Computed values

DFT (r2SCAN) predicts that beta-pyrochlore CsOs₂O₆ has a density of 7.73 g/cm³, an energy above competing phases of -44 meV/atom, a cohesive energy of 5.13 eV/atom and a states at Fermi level of 0.26 per eV per atom.